Simulation summary

vacant O site in amorphous InGaZnO4, averaged over oxygen sites bound to 2 indium, 1 gallium and 1 zinc atoms / r2SCAN (remark: a learned potential made the glass; not checked against measurements) / relative energy with respect to the average oxygen site, charge +2 0.06 eV
a-In-Ga-Zn-O (In:Ga:Zn = 5:1:3) containing an H_i defect, averaged over oxygen sites bound to 1 indium, 1 gallium and 1 zinc atoms / r2SCAN (remark: a learned potential made the glass; not checked against measurements) / relative energy with respect to the average oxygen site, charge +1 -0.08 eV